## chromium dinitride (P6_3/mmc)
HSE06 results
atomic volume: 7.6 Å^3/atom

## CdZrSeO6 (P312)
LDA+U results
lowest zone-centre optic mode frequency (negative when imaginary): -35.59 cm^-1
⟨ε∞⟩: 4.796
long-wavelength index of refraction (isotropic average): 2.190

## PbZn2SeTe2 (P3m1)
rVV10 results
formation energy per atom: -0.29 eV atom⁻¹

## Hf2IrNi3 (R-3m)
PET-OMat-S (machine-learned potential) results
G_VRH: 82.03 GPa
E_Hill: 216.6 GPa
single-crystal elastic constant C11: 322.5 GPa
single-crystal elastic constant C12: 149.8 GPa
single-crystal elastic constant C13: 143.5 GPa
single-crystal elastic constant C33: 289.6 GPa

## Ba2TiFeO6 (Fm-3m)
optB86b-vdW+SOC results
calculated band gap: 0.00 eV

## Ti6WO12 (R-3)
HSEsol results
magnetic moment: 0.32 μB/atom

## TiNbIn2 (P4/mmm)
AM05 results
atomic volume: 18.6 Å^3/atom

## WMo2Cr (F-43m)
PBEsol results
G_VRH: 127.0 GPa
E_Hill: 332.1 GPa
single-crystal elastic constant C11: 506.6 GPa
single-crystal elastic constant C12: 177.2 GPa
single-crystal elastic constant C44: 106.7 GPa
νH: 0.307

## Mo4SSe7 (P3m1)
SOGGA11 results
remark: doubtful: it includes the strain energy of another functional's geometry
formation energy per atom: -0.39 eV atom⁻¹

## YScPdCu (F-43m)
r2SCAN+D3(BJ)-ATM results
N(E) within ~0.2 eV of EF: 0.670 states/eV per atom
avg. Fermi velocity vF: 5.428 10⁵ m/s

## BaAg2AlS4 (I222)
r2SCAN results
atomic volume: 22.9 Å^3/atom

## Na2HgBr3Cl (Amm2)
LDA results
atomic volume: 26.6 Å^3/atom

## Al3B2NP4 (R3m), at the lattice parameters of Ga3B2NP4
r2SCAN results
calculated band gap: 0.54 eV

## CsSbTeO6 (P312)
AK13 results
electron band mass: 0.83 m0

## Mo5As2P3 (P-6m2)
r2SCAN+SOC results
atomic volume: 15.1 Å^3/atom

## Nb2Mn3Sn (R-3m), on the lattice of Nb2Mn3Ge
PBEsol results
N(E) within ~0.2 eV of EF: 1.012 states/eV per atom
spin polarisation in the vicinity of the Fermi level: 52.28 %
maximum atom-resolved spin moment: 1.034 Bohr magnetons

## Cd5S3SeTe (Imm2)
PET-OMAD-S (machine-learned potential) results
atomic volume: 27.1 Å^3/atom

## cubic monocalcium silicate perovskite (Pm-3m)
AFQMC results
E_coh: 6.094 eV atom⁻¹

## Ga5As4Sb (R3m), at a pressure of 6 GPa
r2SCAN results
volume change: -7.264 %

## Ca4Pt2FeNiN2 (I4/mmm), +1.6% (001) biaxial strain
EV93 results
calculated band gap: 0.00 eV

## Ga2Al3As5 (Cm)
SevenNet-0 (machine-learned potential) results
bulk elastic modulus: 64 GPa

## barium yttrium oxide (Cmcm), at the lattice parameters of BaLa2O4
MACE-MPA-0 (machine-learned potential) results
lowest zone-centre optic mode frequency (negative when imaginary): -150.5 cm^-1

## Mg3NiO4 (Pm-3m), -3% [110] uniaxial strain
SCAN+rVV10 results
magnetic moment: 0.00 μB/atom

## ScMnFe4 (F-43m)
r2SCAN results
N(E) within ~0.4 eV of EF: 1.116 states/eV per atom
spin polarisation in the vicinity of the Fermi level: -60.47 %
maximum atom-resolved spin moment: 3.848 Bohr magnetons